First-principles data

HSE06 ΔSCF on r2SCAN+rVV10 geometries run on hydroxylated monoclinic HfO2 (-111) facet with 2.3 terminal OH and 2.3 μ-OH groups per nm², surface Hf atom (bonded to 6 O, and to F of the adsorbate; 2.0 Å below the adsorbate-free surface's top heavy atom) beside reacted HF (split into F (on Hf) and H (on O)), adsorbate coverage of 0.76 per nm² (remark: its lab check passed, but had no case like this; other products may be lower; less sure for a transition metal in a compound) finished: core-level Hf 4f7/2 binding-energy shift (relative to the substrate's own line) = 0.16 eV